Computed values

r2SCAN+U gives CaW2O6 (No. 31) a density of 7.36 g/cc and a decomposition energy ΔE_d (compound minus competing phases) of 101 meV atom⁻¹.
r2SCAN+rVV10 predicts that YSbSe4 (No. 9) has a total magnetic moment per atom of 0.00 μB per atom.
the relaxation of a second structure type (r2SCAN) gives B3 magnesium selenide a ΔE_g (DFT, original phase → rock salt) of -0.86 eV and a volume difference of the rock-salt polymorph relative to the original structure of -22.1 %.
r2SCAN predicts that Fe2PdSn (P21/m) has a density of 8.84 g/cc, a decomposition energy ΔE_d (compound minus competing phases) of 109 meV atom⁻¹, a cohesive energy of the solid of 4.31 eV per atom and a total density of states (TDOS) at E_F of 0.50 per eV per atom.
optB86b-vdW predicts that Mo4Sb2Te11 (No. 146) has a volume of 30.0 A^3/atom.
r2SCAN predicts that AuTaO4 (No. 15) has a density of 7.27 g/cc, a decomposition energy ΔE_d (compound minus competing phases) of 200 meV atom⁻¹ and a cohesive energy of the solid of 5.45 eV per atom.
r2SCAN+rVV10 gives V2SiSe5 (No. 2) a decomposition energy ΔE_d (compound minus competing phases) of 57 meV atom⁻¹, a cohesive energy of the solid of 4.29 eV per atom and a total density of states (TDOS) at E_F of 0.07 per eV per atom.
r2SCAN gives Mn2RhO6 (No. 136) a volume of 9.6 A^3/atom.
r2SCAN predicts that Co9Si (0001) (No. 166) has a γ_surf of 2.53 J/m².
PBEsol gives Sc2TiMnRh2 (No. 164) (remark: the magnetic order is undecided) a total magnetic moment per atom of 0.05 μB per atom.
r2SCAN gives KBe5Al4B11O28 (P2) a calculated energy band gap of 7.61 eV.
HSE06 gives KSrMg2CoFe7O16 (No. 1) a calculated energy band gap of 2.62 eV.
r2SCAN predicts that RbRuO2 (No. 63) has a largest site-resolved magnetic moment of 1.60 μ_B, a J_s of 0.00 T and an energy advantage of parallel spin alignment over the best alternative arrangement of -174 meV per magnetic atom.
spin-polarised G0W0 from HSE06 (with PBEsol+U's spin-orbit coupling added) predicts that Ge2V3S6 (No. 148) (start: HSE06) has a QP band gap E_g (G0W0/HSE06, with SOC) of 2.27 eV, a conduction band edge spin splitting (HSE06+G0W0 with SOC) of 0.00 eV and an offset of the lowest unoccupied d level above the conduction band edge from HSE06-based G₀W₀ including spin-orbit coupling of 0.96 eV.
r2SCAN+U predicts that Y4Co3RuO14 (No. 166) has a largest site-resolved magnetic moment of 1.58 μ_B, a J_s of 0.00 T and an energy advantage of parallel spin alignment over the best alternative arrangement of -4 meV per magnetic atom.
r2SCAN+U+rVV10 predicts that CoSn2O6 (No. 136) has a volume of 10.8 A^3/atom.
r2SCAN+rVV10 gives NiAuO2(NO3) (P-1) a volume of 11.9 A^3/atom.
r2SCAN gives Li4NiCu22 (No. 216) a total magnetic moment per atom of 0.00 μB per atom.
r2SCAN+U+rVV10 predicts that VSiF7 (No. 11) has a volume of 12.0 A^3/atom.
r2SCAN+rVV10 predicts that Zn2S3 (No. 141) has a density of 3.60 g/cc, a decomposition energy ΔE_d (compound minus competing phases) of 69 meV atom⁻¹ and a cohesive energy of the solid of 3.23 eV per atom.
r2SCAN+U+rVV10 gives Co2B6O9F3(NO3) (No. 146) a formation energy of -2.16 eV per atom.
r2SCAN predicts that Ti3Mo18Re6Se32 (P1) has a formation energy of -0.65 eV per atom.
r2SCAN predicts that LaSn3Si3 (No. 36) has a density of 5.67 g/cc, a decomposition energy ΔE_d (compound minus competing phases) of 247 meV atom⁻¹, a cohesive energy of the solid of 4.03 eV per atom and a total density of states (TDOS) at E_F of 0.38 per eV per atom.
r2SCAN+rVV10 gives AuTaSbS5 (No. 2) a density of 5.85 g/cc and a total density of states (TDOS) at E_F of 0.11 per eV per atom.